ZrHfGeN in R3m, -1.5% uniaxial strain along [0001] | LDA | average DOS within approximately ±0.2 eV of the Fermi level: 0.443 states/eV per atom | Fermi-surface average of vF: 5.755 10⁵ m/s